At the HSE06 ΔSCF on r²SCAN+rVV10 geometries level, a surface Ge atom (bonded to H and 2 Ge, and to Cl of the adsorbate; level with the adsorbate-free surface's top heavy atom; one of 2 alike) beside reacted Cl2 (split into 2 × Cl (on Ge)) on H-covered Ge(100)-p(2×1) with all dimers doubly occupied (one H per dimer Ge) (coverage = 0.78/nm2) (remark: a 3p hole stands in for the 3d one; other products may be lower) shows a BE(Ge 3d5/2) relative to E_vac of the surface prior to adsorption (single-line experimental calibration) of 34.45 eV and a Ge 3d5/2 chemical shift referenced to the substrate's own Ge 3d5/2 line of 0.75 eV.
According to PBEsol ΔSCF on r²SCAN+rVV10 geometries, a surface Ge atom (bonded to 2 Ge and Si, and to C of the adsorbate; 0.4 Å below the adsorbate-free surface's top heavy atom) beside reacted InMe3 (split into CH3In (on Ge and Si), CH3 (on Ge) and CH3 (on Si)) on bare Si0.5Ge0.5(100), with buckled dimers (p(2×2)) (coverage 0.82 per nm²) (remark: its lab check passed, but had no case like this; one random arrangement of the alloy; a 3p hole stands in for the 3d one; other products may be lower) has a BE(Ge 3d5/2) relative to E_vac of the surface prior to adsorption (single-line experimental calibration) of 34.13 eV and a Ge 3d5/2 chemical shift referenced to the substrate's own Ge 3d5/2 line of 0.20 eV.